Within LDA on PBEsol geometries, randomly placed Zr atoms on Sc sites in Al3Sc in Pm-3m (5.8 per 100 lattice sites, or 23% of the Sc sites) is found to have a density of states at the Fermi level of 0.33 states/(eV atom).

Within RPBE on rescaled r²SCAN geometries, a freestanding NW (wire axis ∥ [0001], D = 1.02 nm) of Ta$_{2}$N in P-3m1 (30 atoms per repeat, as Ta20N10) (remark: functionals differ widely on its moments; another spin state competes) is found to have a density of states at the Fermi level of 0.695 states/(eV atom).

Within DFT (PBEsol), randomly distributed B interstitials in AlRu in Pm-3m (2.8 per 100 lattice sites) is found to have a density of states at the Fermi level of 0.72 states/(eV atom).

A freestanding 1.14 nm thick membrane with (110) surface orientation, made of Cu in Fm-3m (9 atomic layers, with 5.5 N atoms/nm² adsorbed in an ordered layer on the top face) was studied in PBEsol on rescaled r²SCAN geometries, where its N(E$_{F}$) per atom of the conductor equals 0.378 states/(eV atom).

Within DFT (PBEsol), randomly placed Ga atoms on Ru sites in Ru in P63/mmc (3.1 per 100 lattice sites) is found to have a density of states at the Fermi level of 0.81 states/(eV atom).